Compound & Space group & Functional & Lowest zone-centre optic mode frequency (negative when imaginary) [cm^-1] \\
\hline
Ni5Ge2Si3 & P4/mmm & GGA-PBEsol & -27.43 \\